Computed values

formula & case & functional & remark & q_Bader(Zr) [e] & sum of the Bader charges of the ligands [e] & outward atomic displacement of Zr [angstrom] & shortest bond length between the Zr atom and the surface [angstrom] & no. of Zr-surface bonds left \\
\hline
fluorinated (-111)-oriented slab of monoclinic ZrO2 with 18.0 × 10¹⁴ fluorine atoms per cm² & top Zr atom (originally bonded to 6 F; already out on the surface, 6.4 Å from its lattice site) carrying 1 OiPr (the surface has 1 F fewer), rebuilt surface structure, A_cell = 1.33 nm² & r2SCAN+rVV10 & includes a rearrangement of the surface; the surface has many rebuilt forms, and lower ones may exist; the surface is metastable, as it has a lower form & 2.74 & -0.42 & -2.63 & 2.06 & 7 \\
(100) crystal plane of beta-phase ZrF4, as a surface & top Zr atom (originally bonded to 6 F) carrying 2 CH3CN, surface area of 1.54 nm² per cell & r2SCAN+rVV10 & - & 2.89 & 0.19 & 0.11 & 2.09 & 5 \\
β-ZrF4(-111) & top Zr atom (originally bonded to 6 F) carrying 4 HCOO (the surface has 4 F fewer), 1.80 nm² cell & r2SCAN+rVV10 & a state may be metastable & 2.83 & -2.63 & 0.80 & 2.13 & 2 \\